compound  space group  case  method  remark  result
CaPtSiGe2  I4mm  -  DFT-HSE06  -  theoretical energy band gap 0.00 eV
ZrTe2S  P21/m  -  HSE06+D3(BJ)  doubtful: this method may have relaxed the cell to another structure than the given one  D(E) averaged from about 0.4 eV below to about 0.4 eV above E_F 0.155 states/eV per atom
ruthenium monophosphide (RuP)  Cmcm  -  DFT-r2SCAN  -  V/N 15.1 Å³ per atom
ZrMo3CN3  Amm2  using the ZrNb3CN3 cell parameters  DFT-PBEsol  -  theoretical energy band gap 0.00 eV
Pb3CdSe4  C2/m  -  GFN1-xTB (tight binding)  -  V/N 25.6 Å³ per atom
zinc-blende SiGe  F-43m  at 1.5 GPa  DFT-HSE06  -  theoretical lowest direct band-gap energy E_dir 2.808 eV
Rb2SCl6  Fm-3m  uniaxial strain ∥ [111]: +0.5%  PBEsol+D3(BJ)  -  strain-induced change in total energy 0.067 meV atom⁻¹; applied uniaxial stress (σ > 0 for tension) 0.170 GPa
CsZnSb  P-6m2  -  PET-MAD-S 1.6 (machine-learned potential)  -  wavenumber of the lowest-lying optical phonon at the Brillouin zone centre (negative if imaginary) 56.80 cm^-1
ordered Hf0.25Zr0.75N  Pm-3m  -  DFT (LDA)  -  theoretical energy band gap 0.00 eV
SrZn2GaSi  I4mm  uniaxial strain ∥ [100]: +0.8%  DFT-PBEsol  -  V/N 19.0 Å³ per atom
fcc erbium dihydride  -  -2% equibiaxial strain in (110)  PBEsol+SOC  -  theoretical energy band gap 0.00 eV
Sr2CaLaIr  P4/mmm  -  DFT-PBEsol  -  D(E) averaged from about 0.2 eV below to about 0.2 eV above E_F 0.723 states/eV per atom; Hill-averaged shear modulus G_H 17.71 GPa; isotropic Young's modulus in the Voigt–Reuss–Hill (VRH) scheme 45.23 GPa; C11 59.03 GPa; C12 10.06 GPa; C13 20.23 GPa
ordered Sn0.5Si0.5PbO4  Cmmm  -  DFT-PBEsol  -  enthalpy of formation -1.50 eV/atom
SrScAs  P4/nmm  -  DFT-r2SCAN  -  D(E) averaged from about 0.2 eV below to about 0.2 eV above E_F 0.703 states/eV per atom; orientationally averaged unscreened plasma frequency 2.053 eV; free-carrier plasma energy in the ab plane 1.635 eV; Drude plasma energy ħω_p along the c axis 2.701 eV; orientationally averaged ρλ figure of merit 35.43 10⁻¹⁶ Ω m²; bulk resistivity × MFP, basal plane 44.12 10⁻¹⁶ Ω m²
ordered Nb0.5Ta0.5Mo2  Cmmm  under +1.5% shear between [100] and [001]  DFT-PBEsol  without LO-TO splitting  highest phonon wavenumber at q = 0 (without LO–TO splitting) 271 cm^-1
Li2TlI3  P-4m2  -  PET-MAD-S 1.6 (machine-learned potential)  -  wavenumber of the lowest-lying optical phonon at the Brillouin zone centre (negative if imaginary) 19.31 cm^-1
ZnPbSn2S2Se2  P2/m  -  DFT-PBEsol  -  Hill-averaged shear modulus G_H 23.81 GPa; isotropic Young's modulus in the Voigt–Reuss–Hill (VRH) scheme 62.08 GPa; highest phonon frequency at q = 0 for the cell used in the calculation 249.2 cm^-1; VRH Poisson's ratio 0.303; polycrystalline longitudinal sound velocity 3.641 km/s; transverse wave speed c_T in a polycrystalline solid 1.935 km/s
NaBaAs  P63/mmc  -  DFT-PBEsol  -  bulk modulus B 32 GPa
Ca2PdInN  P4/mmm  -  PBEsol+SOC  -  D(E) averaged from about 0.2 eV below to about 0.2 eV above E_F 0.678 states/eV per atom
Ta2Nb2Fe  I4/mmm  -  DFT-r2SCAN  -  theoretical density 12.13 g/cm^3; mean distance to the closest neighbouring atom 2.741 Å; average nearest-neighbor distance around Fe (CN = 8) 2.711 Å
LuSc2AlO6  R3  -  MACE-MPA-0 (machine-learned potential)  -  enthalpy of formation -3.53 eV/atom
YGe3  Cmcm  +2.4% equibiaxial strain in (010)  HISS  without LO-TO splitting  highest phonon wavenumber at q = 0 (without LO–TO splitting) 260 cm^-1
Hf2PdAu3  P4mm  -  DFT-HSE06  doubtful: it includes the strain energy of another functional's geometry  enthalpy of formation -0.76 eV/atom
stannite Cu2HgSnTe4  -  -  DFT-r2SCAN  without LO-TO splitting  highest phonon wavenumber at q = 0 (without LO–TO splitting) 187 cm^-1
ordered Sn0.2Si0.8C  I-4m2  -  DFT-PBEsol  -  elastic Debye temperature θ_D 881.1 K
Ag5Al3  P4/mmm  -  MS-B86bl  -  D(E) averaged from about 0.2 eV below to about 0.2 eV above E_F 0.256 states/eV per atom
YScSb  P4/nmm  -  rSCAN  -  D(E) averaged from about 0.4 eV below to about 0.4 eV above E_F 0.777 states/eV per atom
GaPbIO6  P312  -  DFT-PBEsol  -  average electron effective mass 0.48 mₑ
TaCu  Cmcm  -  DFT-PBEsol  -  enthalpy of formation 0.10 eV/atom
Cd2PAt  I-42d  -  DFT-r2SCAN  -  V/N 33.3 Å³ per atom
Sc6Al2CN  Fm-3m  -1.2% uniaxial strain along [111]  rev-vdW-DF2  -  D(E) averaged from about 0.2 eV below to about 0.2 eV above E_F 0.336 states/eV per atom
ZrRhPdAg  Pmmm  -  r2SCAN+SOC  -  D(E) averaged from about 0.2 eV below to about 0.2 eV above E_F 0.200 states/eV per atom; avg. Fermi velocity v_F 4.163 10⁵ m/s